First-principles data

Q: What does DFT-r2SCAN give for triclinic TaV3O10 in No. 1?
A: The mixing energy relative to Ta2O5 and V2O5 in the C2/c structure is 7.769 meV/atom.